Simulation summary

According to HSE06, an N dangling bond (backed by two Si) with added H near the interface of SiO2 on Si3N4 (6.6 Å into the amorphous Si3N4 from interface 2) (remark: one site in one model; this method missed its lab check) has an isotropic HFCC (14N) of the atom with the largest spin population, charge state +1 of 17.0 MHz. According to HSE06, V_O + N near the interface of a-HfO₂ on a-InGa₃Zn₂O₈ (depth in a-HfO₂ = 5.8 Å, relative to interface 1) (remark: one site in one model; this method missed its lab check) has an isotropic HFCC (14N) of the atom with the largest spin population, charge state 0 of 21.2 MHz. At the HSE06 level, V_O + N near the interface of a-Al₂O₃ on a-InGaZnO₄ (depth in a-Al₂O₃ = 1.2 Å, relative to interface 1) (remark: one site in one model; this method missed its lab check) shows an isotropic HFCC (14N) of the atom with the largest spin population, charge state 0 of 25.9 MHz. At the HSE06 level, an O vacancy with added N near the interface of amorphous SiO2 on amorphous InGaZnO4 (1.2 Å into the amorphous InGaZnO4 from interface 2) (remark: one site in one model; this method missed its lab check) shows an isotropic HFCC (14N) of the atom with the largest spin population, charge state +3 of 20.0 MHz.